crystal & symmetry & system & method & remark & result \\
\hline
NbSnS$_{2}$Se$_{2}$ & P$\bar{3}$m1 & vanadium dopant on a tin site, 1 out of 4 & r²SCAN-L & doubtful & spin polarisation near the Fermi level 24.41 %; net spin moment of the cell 1.614 μB \\
ordered CdS$_{0.4}$Se$_{0.4}$Te$_{0.2}$ & Cm & - & HSE & - & calculated smallest direct gap 1.222 eV \\
K$_{3}$TaSe$_{2}$Po$_{2}$ & Fmm2 & - & r²SCAN & - & lattice constant a 11.19 Å; lattice constant b 12.47 Å; lattice constant c 8.700 Å \\
palladium antimonide Pd$_{3}$Sb$_{2}$ & Ibam & (010)-oriented surface, d$_{slab}$ = 10.9 Å & r²SCAN & - & mean distance to the nearest neighbour 2.641 Å; distance between the film's outermost nuclei 8.740 Å; shortest distance between two atoms 2.613 Å \\